* Ti-Li-Pd-Zn compound Ti₈LiPdZn₂ (space group I4/mmm): HSE06 electronic density of states near the Fermi level (within about 0.4 eV) 0.503 states/eV per atom